DFT results

With GGA-PBEsol, we obtain for SrSn₂Se₃ (space group P3̄m1) (remark: doubtful: the gap is so narrow that the bands may be inverted) a harmonic mean of the directional hole effective masses of 0.178 m_e.
With GGA-PBEsol, we obtain for neutral antisite gallium on the silicon sublattice (GaSi) (site 2 of 2) in CuGaSi₂O₆ (space group R3) (simulation box of 40 atoms) a net spin magnetic moment per cell of 1 μB and a highest spin magnetic moment among all atomic sites of 0.223 μB.
With B1WC, we obtain for cadmium(II) selenide (space group Fm3̄m) (remark: doubtful) a calculated largest energy gap near the Fermi level of 0.341 eV and a calculated occupied-unoccupied gap of 0.341 eV. Experiment gives CdSe (P63mc) a band gap of 1.74 eV (300 K).
Calculations on a neutral indium vacancy (VIn) in Ba₉In₄N (space group P1̄) (simulation box of 28 atoms) with rev-vdW-DF2 yield a density of states N(E) averaged over approximately E_F ± 0.4 eV of 0.989 states/eV per atom.
With r²SCAN, we obtain for Mg₃Zn₅CdSe₉ (space group P31m) a crystal density of 4.608 g/cm^3, a mean nearest-neighbor separation of 2.485 Å, a lattice parameter along the a axis of 7.111 Å, a lattice parameter c of 10.06 Å, a mean Cd–neighbor distance (4 nearest neighbors) of 2.639 Å and a mean Zn–neighbor distance (4 nearest neighbors) of 2.474 Å.
With optB88-vdW, we obtain for a neutral yttrium vacancy (VY) (next to 2 B and 4 Se) in Y₅BSe₄ (space group I4/m) (40-atom cell, μ_i = μ_i(pure element)) (remark: doubtful: it includes the strain energy of another functional's geometry) a defect formation enthalpy ΔH_f of 2.97 eV.
Calculations on a gold-on-rhodium substitution (AuRh) (5-fold site) in La₂Rh₃ZnSi₄ (space group P4̄m2) (substitution level 1/12) with DFT-LDA (remark: doubtful: it includes the strain energy of another functional's geometry) yield an energy of substitution of 0.57 eV.
With EAM (force field), we obtain for a (110)-oriented surface of TaMoNiAl (space group F4̄3m) (slab thickness = 4.3 Å) a surface energy of 1.48 J m-2.
With r²SCAN, we obtain for Ce4S5O3 (space group P-43m) a harmonic mean of the directional hole effective masses of 0.979 m_e.
With GGA-PBEsol, we obtain for a magnesium-on-scandium substitution (MgSc) in ScBiRu₂O₆ (space group R3) (substitution level 1/4) (remark: doubtful: the average over energy may be far from the value at the Fermi level itself, and can even change the other way) a density of states N(E) averaged over approximately E_F ± 0.4 eV of 0.694 states/eV per atom.
With MS-B86bl, we obtain for a (001)-oriented surface of Au₄Sn₂Bi₃ (space group C2/m) (slab thickness = 8.1 Å) (remark: doubtful: it includes the strain energy of another functional's geometry) a surface energy of 0.26 J m-2.
Calculations on a (112̄0)-oriented surface of Ba₂H₃I (space group P3̄m1) (slab thickness = 8.9 Å) with r²SCAN yield a surface energy of 0.40 J m-2.
Calculations on a neutral Bi interstitial in CuHf2Bi3 (space group P-4m2) (24-atom cell, from the pure elements) with HSE (remark: doubtful: it includes the strain energy of another functional's geometry) yield a defect formation enthalpy ΔH_f of 0.77 eV.
Calculations on a germanium-on-indium substitution (GeIn) in ZnIn₂ (space group Fm3̄m) (substitution level 1/16) with MACE-MPA-0 (machine-learned potential) yield an energy of substitution of 0.34 eV.
With GGA-PBEsol, we obtain for a (010)-oriented surface of uranium monosilicide (space group Pnma) (slab thickness = 5.2 Å) a vacuum work function of 3.75 eV.
With GGA-PBEsol, we obtain for FePt2Zn (space group P4/mmm) a lowest ω_opt(Γ) (< 0 if imaginary) of 82.05 cm-1.
With HSE, we obtain for a calcium-on-barium substitution (CaBa) in BaGa₄ (space group I4/mmm) (substitution level 1/5) a density of states N(E) averaged over approximately E_F ± 0.4 eV of 0.210 states/eV per atom.
With r²SCAN, we obtain for a (100)-oriented surface of lithium hexafluoroplatinate(IV) (space group P4₂/mnm) (slab thickness = 9.3 Å) a surface energy of 1.31 J m-2.
Calculations on a (101̄0)-oriented surface of Sc₄Rh₂AuCu (space group R3̄m) (slab thickness = 6.6 Å) with GGA-PBEsol yield a density of states N(E) averaged over approximately E_F ± 0.2 eV of 0.746 states/eV per atom.
With r2SCAN+rVV10, we obtain for a sheet of RhMn3Te8 (space group R-3m) (1 layer) a density of states N(E) averaged over approximately E_F ± 0.2 eV of 0.295 states/eV per atom and a highest spin magnetic moment among all atomic sites of 3.529 μB.
With r2SCAN+SOC, we obtain for a neutral copper self-interstitial (Cuᵢ) in BaCuAs (space group P6₃/mmc) (24-atom cell, μ_i = μ_i(pure element)) (remark: doubtful: it includes the strain energy of another functional's geometry) a defect formation enthalpy ΔH_f of 2.26 eV.
With rev-vdW-DF2, we obtain for a (110)-oriented surface of V₉Mo₂ (space group C2/m) (slab thickness = 11.9 Å) a density of states N(E) averaged over approximately E_F ± 0.2 eV of 1.358 states/eV per atom.
Calculations on Fe₃PtNi₄ (space group I4/mmm) with DFT-LDA yield a density of states N(E) averaged over approximately E_F ± 0.4 eV of 0.987 states/eV per atom, a spin polarization around the Fermi energy of -47.20 % and a highest spin magnetic moment among all atomic sites of 2.685 μB.
Calculations on Y₄Pt₄GaSn (space group P4/m) with PET-OMAD-S (machine-learned potential) yield a Debye temperature (elastic) of 214.9 K.
With GGA-PBEsol, we obtain for neutral interstitial oxygen (Oᵢ) in Y₂In₅Sn (space group Pbam) (simulation box of 32 atoms) a density of states N(E) averaged over approximately E_F ± 0.4 eV of 0.433 states/eV per atom.
With r²SCAN, we obtain for a gallium-on-zinc substitution (GaZn) (site 3 of 6) in Mg₂Zn₆S₅Se₃ (space group P3m1) (substitution level 1/18) a lattice parameter along the a axis of 3.946 Å, a lattice parameter c of 25.76 Å, an average of the 4 shortest interatomic distances from the doping site of 2.527 Å and a volume change per atom of 0.924 %.
With r²SCAN, we obtain for a (110)-oriented surface of Fe₄Pt₃Ni (space group P4/mmm) (slab thickness = 5.6 Å) a vacuum work function of 4.90 eV.
With rVV10, we obtain for an iodine-on-sulfur substitution (I_S) (site 1 of 6) in WVS₃Se (space group P3m1) (substitution level 1/18) a density of states N(E) averaged over approximately E_F ± 0.4 eV of 0.340 states/eV per atom, a spin polarization around the Fermi energy of -29.24 %, a net spin magnetic moment per cell of 4.298 μB and a highest spin magnetic moment among all atomic sites of 0.661 μB.
Calculations on neutral antisite bismuth on the sulfur sublattice (BiS) (site 2 of 3) in a sheet of Bi₅SbS₃Te₆ (simulation box of 30 atoms) with HSE (remark: doubtful: a missing or small moment may come from starting with too little spin, or none) yield a net spin magnetic moment per cell of 0.000 μB and a highest spin magnetic moment among all atomic sites of 0.000 μB.
With HSEsol, we obtain for a neutral aluminum vacancy (VAl) (12-fold site) in CaPd₄Al₆ (space group P6̄m2) (simulation box of 33 atoms) a density of states N(E) averaged over approximately E_F ± 0.4 eV of 0.318 states/eV per atom.
With GGA-PBEsol, we obtain for Mo substituting for Mn in MnAu7 (space group C2/m) (1 in 4) a density of states N(E) averaged over approximately E_F ± 0.4 eV of 0.388 states/eV per atom, a spin polarization around the Fermi energy of -8.99 %, a net spin magnetic moment per cell of 13.97 μB and a highest spin magnetic moment among all atomic sites of 4.124 μB.
Calculations on neutral antisite aluminum on the gallium sublattice (AlGa) (site 2 of 3) in Ga₃Al₃P₅Sb (space group P3m1) (simulation box of 36 atoms) with r²SCAN yield an average outward displacement of the defect's nearest neighbors of 0.007 Å and a maximum host-atom displacement of 0.028 Å.